* aminated monoclinic HfO2(001) with 3.8 bridging NH2 and 3.8 bridging OH per nm², band of the rock of NH2 bonded to two Hf (2 modes per cell) at the reacting site after the step N-H* + HfCl4 → N-HfCl3* + HCl, supercell cross-section 1.1 nm²: rev-vdW-DF2 (remark: such values missed their lab check in r2SCAN+rVV10; the product may have lower forms; less sure, as it couples to atoms that were held) intensity-weighted average harmonic wavenumber 571 cm^-1
* amorphous 2:3:1 indium-gallium-zinc oxide, O atom (bonded to 3 Ga; to 1 In and 2 Ga without the defect; 2.64 Å from the defect) at an O vacancy holding two H (charge 0; as two H on metals; the missing O was bonded to 2 In and 1 Ga; nearest metals Ga at 1.8 Å, In at 2.1 Å, In at 2.5 Å, Ga at 3.0 Å and Zn at 3.0 Å): HSE06 on r2SCAN geometries (remark: such values missed their lab check; a learned potential made the glass; the sign means little, as η is near 1) ¹⁷O C_Q 4.71 MHz
* B1 magnesium monoxide, N–N defect pair (NO–NO), charge +3, spin 1/2, about C2v symmetry, nucleus: Mg with 4 O at 1.89 to 2.11 Å and 2 N at 1.98 to 2.54 Å, 2.54 Å from the atom with the most spin, mean of 2 alike: PBEsol on HSE06 geometries magnesium-25 quadrupole coupling constant eQV_zz/h -5.40 MHz, spin-up minus spin-down electron count in the atom's Voronoi cell 0.027 electrons
* amorphous oxide of In and Zn in the atomic ratio 1:5, O atom (bonded to 1 In and 3 Zn; 3.33 Å from the defect) at interstitial H (charge -1; as H on metal; nearest metals Zn at 1.7 Å, Zn at 1.7 Å, Zn at 2.9 Å, Zn at 3.1 Å and Zn at 3.2 Å): DFT (r2SCAN) (remark: not checked against measurements; a learned potential made the glass; usually not the lowest form at this charge; without the cell's charged background, about 0.2 eV higher per unit of positive charge; with the core hole its sign may differ) initial-state O 1s core-level binding energy shift relative to the O average in the defect-free film -0.21 eV, initial-state O 1s core-level binding energy shift relative to the same atom in the defect-free structure -0.34 eV
* one Cl2 molecule on free-standing monolayer h-BN with a triangular 16-atom hole (ten B and six N) whose 12 rim atoms are replaced by O, inequivalent top and bottom sides of the relaxed defect, top assigned to one of them by convention: RPBE-D3(0) on r2SCAN+rVV10 geometries (remark: r2SCAN+rVV10 missed its lab check on the few such cases measured) adsorption energy (in its physisorption well on the way in from above, negative if bound) -0.201 eV
* ZnSe (F-43m) with I on 1.56% of the Se sites (3.4×10²⁰ cm⁻³), periodic array of neutral dopants, at the undoped r2SCAN lattice, no spin-orbit coupling: TASK on r2SCAN geometries (remark: the same calculation in HSE06 missed its lab check) Fermi level with the valence band maximum set to zero 3.560 eV, absorption-edge blueshift 0.828 eV, optical m* for n-type carriers 0.322 m_0, Drude plasma frequency 1.21 eV
* Ru(0001) (clean), band of the C-H stretch of CH3 bonded to N (the highest in wavenumber of 4 such; 2 modes per cell) at the reacting site after the step Ti(NMe2)4 → Ti(NMe2)3* + NMe2*, supercell cross-section 1.0 nm²: DFT (PBEsol) (remark: not checked against measurements; the product may have lower forms) out-of-plane IR intensity per cell 0.8 km/mol
* bixbyite In2O3 (Ia-3), N on O's site next to a vacancy of In, on the In site with 6 O neighbours at a mean 2.19 Å, net spin 1 μB at charge +3 and 0 μB at charge +2: DFT (r2SCAN) (remark: it has rearranged away from the named sites; one charge is never the lowest (negative U); the same atoms are lower as another defect; one charge would lose its carrier to a band; such barriers missed their lab check, and real ones can be far lower) electron capture barrier E_b (classical, CCD, initial charge state q = +3) 0.47 eV
* substitutional Sc on the S site in freestanding 2H-MoS2 monolayer: r2SCAN+rVV10 + spin-orbit coupling (remark: such values missed their lab check) E(1+/0) - E_VBM 0.27 eV, E_CBM - E(1+/0) 1.46 eV, position of the +1/0 defect transition level relative to E_vac -5.85 eV, E(0/1−) - E_VBM 1.41 eV, E_CBM - E(0/1−) 0.32 eV, position of the 0/-1 defect transition level relative to E_vac -4.71 eV
* hydroxylated α-Al2O3(0001) with 15.3 bridging OH per nm², reaction O-H* + O-Sn(OH)3* → (O)2Sn(OH)2* + H2O (condensation; following O-H* + SnCl4 → O-SnCl3* + HCl and then O-SnCl3* + H2O → O-SnCl2(OH)* + HCl and then O-SnCl2(OH)* + H2O → O-SnCl(OH)2* + HCl and then O-SnCl(OH)2* + H2O → O-Sn(OH)3* + HCl; the grafted Sn is bonded to one O and two OH of the surface), slab area 1.37 nm² per cell: RPBE//r2SCAN+rVV10 (remark: not checked against measurements) energy of the separated products relative to the initial state 0.83 eV, best-site reaction energy to the separated products 0.76 eV, ΔE_r to the adsorbed state, before desorption 0.35 eV, energy required to desorb the gaseous product 0.48 eV
* gas-phase ligand exchange via proton transfer WCl5 + CH3C(O)OH → W(CH3C(O)O)Cl4 + HCl: r2SCAN-D4//ωB97X-D3(BJ) (remark: the same calculation in ωB97M-V missed its lab check on activation energies; part of the path wasn't followed, so the barrier may be higher; strong spin-orbit coupling is left out) activation enthalpy at 298 K relative to the separated reactants on the doublet surface -7.8 kJ/mol
* Si0.5Ge0.5(100)-(2×1), with one F on each dimer atom, etch step (*Ge)(*GeF)(*Si)SiF + F(g) → (*GeF)(*Si)SiF2 + *Ge• (F• breaking the Si-Ge back bond, from the Si side), at a site where one Si atom starts bonded to F at 1.59, Si at 2.36, Ge at 2.39, Ge at 2.47 Å, 1.22 nm² cell: r2SCAN+rVV10 (remark: its electronic state is in doubt; one random arrangement of the alloy) zero-point correction to ΔE_r, infinitely separated reactants to product 0.06 eV
* tetragonal titanium trialuminide (TiAl3) (I4/mmm, #139), Sb-on-Al substitution (SbAl), most favorable crystallographically distinct site: DFT (r2SCAN) (remark: not checked against measurements) defect formation energy of dissolved Sb, chemical potentials fixed by bulk Sb and bulk Al 0.32 eV
* amorphous Ga-Zn oxide (Ga:Zn = 1:2), O atom (bonded to 1 Ga and 3 Zn; 2.69 Å from the defect) at interstitial H (charge -1; as H on metal; nearest metals Zn at 1.6 Å, Zn at 2.0 Å, Zn at 2.4 Å, Ga at 2.5 Å and Ga at 2.9 Å): LAK on r2SCAN geometries (remark: such values missed their lab check; a learned potential made the glass; usually not the lowest form at this charge; includes a lasting rearrangement of the glass) ¹⁷O C_Q -2.25 MHz
* single Ni atom adsorbed on Ag(100): transition-state theory on PBEsol with r2SCAN+rVV10's prefactor (remark: the same calculation in r2SCAN+rVV10 missed its lab check on barriers; the prefactor is assumed, and may be tenfold off) Γ_ex per path for adatom exchange with a surface atom at 25 °C 68000 s⁻¹, Γ_ex per path for adatom exchange with a surface atom at 100 °C 2.5e+06 s⁻¹, Γ_ex per path for adatom exchange with a surface atom at 250 °C 1.5e+08 s⁻¹, Γ_ex per path for adatom exchange with a surface atom at 400 °C 1.5e+09 s⁻¹
* amorphous oxide of In and Ga in the atomic ratio 1:5, O atom (bonded to 1 In and 3 Ga; 3.59 Å from the defect) at an O vacancy (charge +2; the missing O was bonded to 2 In and 2 Ga; nearest metals Ga at 1.7 Å, Ga at 2.2 Å, In at 2.5 Å, In at 2.9 Å and Ga at 3.1 Å): DFT (r2SCAN) (remark: such values missed their lab check; a learned potential made the glass; includes a lasting rearrangement of the glass) ¹⁷O C_Q 4.21 MHz, electric-field-gradient (EFG) asymmetry η 0.23
* wurtzite gallium mononitride, Ag-on-Ga substitution (AgGa), charge +1, spin 3/2, about C3v symmetry, nucleus: Ga with 4 N at 1.93 to 1.96 Å, 3.24 Å from the atom with the most spin, mean of 3 alike: hybrid DFT (HSE06) (remark: the isotropic part lacks core polarization) gallium-69 contact hyperfine constant -22.5 MHz, dipolar hyperfine coupling T(⁶⁹Ga) (A∥ = A_iso + 2T) 0.78 MHz
* a-HfO2 on monolayer WSe2, O dangling bond (backed by one Hf) (charge -1; 1.0 Å into the amorphous HfO2 from the interface; nearest its centre are O at 0.0 Å, Hf at 1.8 Å and O at 3.0 Å) in a stack: PBEsol on HSE06+D3(BJ) geometries (remark: atoms' shifts narrowly missed their lab check; one small model of the interface) defect-induced initial-state Se 3d CLS of a single atom at 3.2 Å from the centre of the defect -0.15 eV, defect-induced initial-state O 1s binding-energy shift for one atom 3.4 Å from the defect center (lower-valued of 2 site types at that distance) -0.32 eV, initial-state O 1s core-electron binding energy shift (ΔCEBE) induced by the defect on one atom lying 3.4 Å from its centre, the higher in value of 2 classes at that radius -0.21 eV, defect-induced initial-state Se 3d CLS of a single atom at 3.4 Å from the centre of the defect -0.15 eV, defect-induced initial-state Hf 4f CLS of a single atom at 3.7 Å from the centre of the defect -0.12 eV, defect-induced initial-state O 1s CLS of a single atom at 3.8 Å from the centre of the defect -0.15 eV
* bare hexagonal La2O3(0001), F atom (bonded to 3 La of the surface; F-surface La 2.38 to 2.65 Å) of reacted hexafluorobutadiene (split into 3 × F (on La) and C4F3 (on La and O)), coverage 0.83 per nm²: r2SCAN ΔSCF on r2SCAN+rVV10 geometries (remark: not checked against measurements; other products may be lower; a little less sure, as it converged slowly) ΔBE F 1s vs. gaseous C4F6 reference (F bonded to C, r(F–C) 1.31 Å) -5.87 eV, final-state (screening) part of the F 1s shift (relative to F bonded to C in gaseous C4F6, F-C 1.31 Å) -2.11 eV
* amorphous-phase GeSe, reaction Ge-Ge + HCl → Ge-Cl + H-Ge of one molecule with one Ge-Ge bond, selected typical bond: 2.47 Å, target Ge coordination: 2 Se and 2 Ge, leaving Ge coordination: 2 Se and 2 Ge, angles to the bond at the leaving atom: 91°, 102°, 151°: rev-vdW-DF2 on r2SCAN+rVV10 geometries (remark: not checked against measurements; a learned potential made the glass) reactant complex energy with respect to the isolated molecule and the empty glass -0.39 eV
* vapor-phase conversion of SnH2(CH3)2 and SiH4 into SnH3(CH3) and SiH3CH3 by exchange of ligands: ωB97X-D3(BJ) Δ_rS(298 K, 1 bar) 4.6 J/(mol K), ΔZPE of reaction 0.9 kJ/mol
* HF-induced splitting of Sc(OH)2(H2O)-OSc(OH)2(H2O) (Sc2O3 model cluster) at its Sc–O bond with H3O⁺ as co-reactant under aqueous conditions, with 3 extra explicit solvent waters and 1 molar etchant (already assembled), an alternative to the lowest-lying pathway found, new ligand first attaches to the metal center: LC-ωPBE-D3(BJ)/SMD//B3LYP-D4 (remark: this method missed its lab check; the metal has fewer neighbors than in many solids, so may react far more easily than its film; the metal may hold too few waters; ωB97M-V's barriers on metals are below measured ones; forms with a further bridge, which can be much lower, were left out) Gibbs free energy barrier at 25 °C (largest rise from the reactants or any preceding minimum) 52.5 kJ/mol
* amorphous InGaZnO4 surface with 6.9 OH groups per nm², band of the Ga-O stretch of OH bonded to Ga (mixed with the Al-C stretch of CH3 bonded to Al; the higher in wavenumber of 2 such; 2 modes per cell) at the reacting site after the step O-H* + O-AlMe2* → (O)2AlMe* + CH4 (earlier: AlMe3 monomer binds at O-H and loses Me as CH4), supercell cross-section 1.2 nm²: DFT (PBEsol) (remark: not checked against measurements; one small patch, and a learned potential made the glass; another conformer than in r2SCAN+rVV10; the product may have lower forms) out-of-plane IR intensity per cell 26 km/mol
* the reaction HfCl* + H* → Hf* + HCl* on Hf/N-terminated HfN(100): harmonic transition-state theory on r2SCAN+rVV10//rev-vdW-DF2 (remark: the same calculation in rev-vdW-DF2 missed its lab check on barriers; freeing the products takes more than this barrier; a lower minimum lies just before the saddle; only an estimate, as no saddle converged; a reactant or product has no intact minimum) log10 of the forward rate coefficient in s⁻¹ per surface site at 200 °C, for unit coverages of the reactants -24.6, log10 of the forward rate coefficient in s⁻¹ per surface site at 300 °C, for unit coverages of the reactants -17.6, log10 of the forward rate coefficient in s⁻¹ per surface site at 400 °C, for unit coverages of the reactants -12.7
* amorphous 3:1:1 indium-gallium-zinc oxide, O atom (neighbours Zn at 1.90 Å (which has 4 O), Zn at 1.91 Å (5 O), In at 2.01 Å (4 O); 1.8 Å from the defect) at an O vacancy with one H 4.0 Å away (charge -1; as H on metal; the missing O was bonded to 2 In and 2 Zn; the metals nearest to the vacant site are Ga at 1.6 Å, In at 1.6 Å, Zn at 2.1 Å, Ga at 3.2 Å and Zn at 3.4 Å): DFT (r2SCAN) (remark: not checked against measurements; a learned potential made the glass; it may ionize in a larger cell; metals trap two of the electrons, and in HSE06 such forms are almost never as stable as charge +1; without the cell's charged background, about 0.2 eV higher per unit of positive charge; with the core hole its sign may differ) initial-state O 1s core-level binding energy shift relative to the O average in the defect-free film -1.30 eV, initial-state O 1s core-level binding energy shift relative to the same atom in the defect-free structure -1.36 eV
* amorphous oxide of In and Zn in the atomic ratio 1:3, O atom (bonded to 1 In and 3 Zn; 3.22 Å from the defect) at interstitial H (charge -1; as a hydroxyl; nearest metals Zn at 2.2 Å, Zn at 2.4 Å, Zn at 2.5 Å, Zn at 2.5 Å and Zn at 2.6 Å): DFT (r2SCAN) (remark: not checked against measurements; a learned potential made the glass; it may ionize in a larger cell; metals trap two of the electrons, and in HSE06 such forms are almost never as stable as charge +1; without the cell's charged background, about 0.2 eV higher per unit of positive charge; with the core hole its sign may differ) initial-state O 1s core-level binding energy shift relative to the O average in the defect-free film 0.04 eV, initial-state O 1s core-level binding energy shift relative to the same atom in the defect-free structure 0.27 eV
* the reaction H2* → 2 H* on Si-terminated tetragonal WSi2(112) precovered with 14.5 Si per nm², 1.24 nm² cell: harmonic transition-state theory on optB88-vdW//rev-vdW-DF2 (remark: the same calculation in rev-vdW-DF2 missed its lab check on clean surfaces' barriers; the surface itself rearranges; the layer rearranges into a lower form than its reference; an adsorbed state may be short-lived; the search may have missed a lower arrangement of the layer) base-10 logarithm of the forward reaction rate constant in s⁻¹ at 200 °C 4.1, base-10 logarithm of the forward reaction rate constant in s⁻¹ at 300 °C 4.9, base-10 logarithm of the forward reaction rate constant in s⁻¹ at 400 °C 5.5
* aqueous cleavage of the In-O bond of In(OH)2(H2O)-OZn(OH)(H2O)2 (a cluster model of an oxide of In, Ga, Zn or Sn, such as IGZO or ITO) by H2O2 (keeping its O-O bond), 3 extra explicit H2O, [etchant] = 1 M, incoming ligand coordinates to the metal first: ωB97M-V/C-PCM//B3LYP-D4 (remark: this method missed its lab check; the change with temperature is unreliable; the metal has fewer neighbors than in many solids, so may react far more easily than its film; the metal may hold too few waters; ωB97M-V's barriers on metals are below measured ones; forms with a further bridge, which can be much lower, were left out) log10 k (Eyring, per bond, k in s⁻¹, 80 °C, 1 M etchant) 8.7
* the reaction AlFI2* → AlI2* + F* on Al-terminated NiAl(100): RPBE//rev-vdW-DF2 E_a from the adsorbed reactant 0.35 eV, transition-state energy referenced to the vapor-phase reactant -1.69 eV
* AlP (space group F-43m) doped with 7.6×10²⁰ cm⁻³ Si occupying 3.12% of the Al sublattice, neutral dopants in a periodic supercell, undoped r2SCAN lattice parameters, without SOC: HSE06 on r2SCAN geometries (remark: this method missed its lab check) computed change in E_g on adding as many electrons to the undoped host in jellium -0.039 eV, optical effective mass for the same electron doping modelled by a uniform neutralising background instead of dopants 0.403 m_0, unscreened ħω_p (undoped host, same electron count, jellium background) 1.61 eV
* gaseous Ru(CO)2(tBu-dad)⁺, doublet, cation of: dicarbonyl(1,4-di-tert-butyl-1,4-diazabutadiene)ruthenium: ωB97X-D3(BJ) zero-point energy 8.462 eV
* dissociation of adsorbed SiHCl3 into adsorbed SiCl3 and H on the F-covered, Si-terminated TaSi2(10-12) surface (15.7 F nm⁻²), cell cross-section 1.53 nm^2: r2SCAN+rVV10//rev-vdW-DF2 (remark: the same calculation in rev-vdW-DF2 missed its lab check on clean surfaces' barriers; the layer has a lower arrangement that the search missed; the surface itself rearranges; counts from the reactant's rearranged layer; the top may be too high, as its layer is in a higher form than the reactant's; the search may have missed a lower arrangement of the layer; may include a further rebuilding of the surface) transition-state energy referenced to the vapor-phase reactant 1.83 eV